DFT results

According to GGA-PBEsol, an aluminum atom occupying a tin lattice site (Al_Sn) in Ba3Rh4Sn4 (space group I-42m, tetragonal) (1 in 12) has an electronic density of states near the Fermi level (within about 0.4 eV) of 0.579 states/eV per atom.

At the GGA-PBEsol level, a neutral Cd-on-Hg antisite in Cd3HgSe4 (space group Pm) (under -1.2% of biaxial strain in the (100) plane ({0001} on the underlying hexagonal axes), 32-atom cell) shows a mean outward displacement of first-shell atoms from the defect site of -0.019 angstrom and a largest host-atom relaxation distance of 0.020 angstrom.

At the HSE level, the neutral manganese vacancy (V_Mn) in RbMnCl2Br (space group I4/mcm, tetragonal) (40-atom cell, from the pure elements) (remark: doubtful: it includes the strain energy of another functional's geometry) shows a ΔEf of 4.88 eV.

At the GGA-PBEsol level, MgCo5Ga4 (space group P4/mmm, tetragonal) shows a formation energy per atom of -0.26 eV per atom.

According to HISS, NaO3 (space group Imm2, orthorhombic) has an electronic density of states near the Fermi level (within about 0.2 eV) of 0.224 states/eV per atom and a mean carrier speed at the Fermi energy of 3.340 10⁵ m/s.

According to HSE, ScAgGa (space group P31m, trigonal) has an electronic density of states near the Fermi level (within about 0.4 eV) of 0.325 states/eV per atom.

According to HSE, CdS (space group R3m, rhombohedral) has a calculated band-gap energy of 2.15 eV. When CdS (phase not stated) is measured, the band gap is 2.4 eV (direct, bulk).

At the r²SCAN level, a tungsten atom occupying a niobium lattice site (W_Nb) (12-fold site) in Nb5As4 (space group I4/m, tetragonal) (1 in 15) shows a lattice parameter a of 9.864 angstrom, a c-axis lattice parameter of 3.466 angstrom, an avg. dopant–NN distance (12 neighbors) of 2.849 angstrom and a relative change in mean atomic volume of -0.626 %.

At the revTPSS level, AlVO4 (space group Cmcm, orthorhombic) (remark: doubtful: it includes the strain energy of another functional's geometry) shows a formation energy per atom of -2.53 eV per atom.

At the GGA-PBEsol level, Ta3Ir3RuAl (space group I4/mmm, tetragonal) (remark: doubtful) shows an enthalpy of mixing ΔH_mix from the P4/mmm end members Ta3Ru4Al and Ta3Ir4Al of 25.52 meV per atom.

At the N12 level, a (11-20) film of LaIrZn (about 11 Å thick, with Ru for the outermost Ir) shows a vacuum work function of 2.88 eV.

At the GGA-PBEsol level, a zinc atom occupying a gallium lattice site (Zn_Ga) (4-fold site) in Y2PdGa2 (space group C2/m, monoclinic) (25% Zn) shows an electronic density of states near the Fermi level (within about 0.4 eV) of 0.758 states/eV per atom.

According to GGA-PBEsol, the (110) surface plane of LaY4Al5 (space group P4/mmm, tetragonal) (10.2 Å film) has a γ_surf of 1.15 J/m^2.

According to r2SCAN+SOC, CaNi4Sn2 (space group I4/mcm, tetragonal) has an electronic density of states near the Fermi level (within about 0.4 eV) of 0.645 states/eV per atom.

According to r²SCAN, the (11-20) surface plane of Sr2CdO3 (space group P-3m1, trigonal) (10.6 Å film) has a VBM depth below vacuum of 3.80 eV.

At the r²SCAN level, a neutral Pt-on-Se antisite (site 1 of 2) in a sheet of Pt2SSe3 (24-atom cell, from the pure elements) shows a ΔEf of 2.06 eV.

According to HISS+SOC, the (11-20) surface plane of CdZn4Se4Te (space group R3m, rhombohedral) (4.1 Å film) has a conduction band minimum below the vacuum level of 3.05 eV.

At the HISS level, the (0001) surface plane of Ag8Cu (space group R-3, rhombohedral) (13.8 Å film) (remark: doubtful: it includes the strain energy of another functional's geometry) shows a γ_surf of 0.82 J/m^2.

According to GGA-PBEsol, a two-dimensional (2D) nanosheet of BiSbSeTe2 has a conduction band minimum below the vacuum level of 4.46 eV.

At the GGA-PBEsol level, InGaSSe (space group Pmn21, orthorhombic) (remark: without LO-TO splitting) shows a highest phonon wavenumber at q = 0 (without LO–TO splitting) of 316 cm-1.

At the WC level, the (101) surface plane of Nb2Pd (space group I4/mcm, tetragonal) (9.9 Å film) shows an electronic density of states near the Fermi level (within about 0.2 eV) of 1.218 states/eV per atom.

At the EV93 level, the (10-10) surface plane of Tl3OAt (space group P63/mmc, hexagonal) (12.4 Å film) shows a calculated lowest direct band-gap energy E_dir of 1.920 eV.

According to HSE, Mn2Fe2Ni (space group Cm) has an electronic density of states near the Fermi level (within about 0.4 eV) of 0.923 states/eV per atom.

At the r²SCAN level, InGe (space group P4/mmm) shows a mass density of 6.947 g/cm^3, an avg. NN distance rNN of 3.063 angstrom, an average bond length from In to its 14 closest atoms of 3.306 angstrom and an average bond length from Ge to its 14 closest atoms of 3.306 angstrom.

According to mBEEF, the (101) surface of La2Sb (space group P4/nmm) (16.4 Å film) (remark: doubtful: it includes the strain energy of another functional's geometry) has a γ_surf of 0.88 J/m^2.

According to GGA-PBEsol, the neutral germanium self-interstitial (Ge_i) in Ge9C (space group Cm, monoclinic) (30-atom cell, Ge-rich) has a ΔEf of 1.50 eV.

According to r2SCAN+rVV10, a zinc atom occupying a platinum lattice site (Zn_Pt) (next to 4 Au and 8 Pt) in CrPt6Au (space group P4/mmm, tetragonal) (1 in 24) has an electronic density of states near the Fermi level (within about 0.4 eV) of 0.957 states/eV per atom, a spin polarization around the Fermi energy of 26.57 %, a net μ_spin per cell of 10.42 μ_B and a largest local magnetic moment (spin contribution) of 2.882 μ_B.

At the HSE level, CuCd2GaSe4 (space group Pmn21, orthorhombic) shows a formation energy per atom of -0.68 eV per atom.

At the r²SCAN level, IrAu2Zn5 (space group I4/mmm, tetragonal) shows a volume of 14.6 Å3/atom.

According to HSE, the (110) surface plane of Rh2Sn (space group Pnma, orthorhombic) (10.0 Å film) has a calculated band-gap energy of 0.00 eV.

According to SevenNet-l3i5 (machine-learned potential), Pb2HgO2Cl2 (space group C2/m, monoclinic) has a volume of 23.9 Å3/atom.

At the MACE-MPA-0 (machine-learned potential) level, the (001) surface plane of clinopyroxene NaFeGe2O6 (7.9 Å film) (remark: not the ground state) shows a γ_surf of 0.95 J/m^2.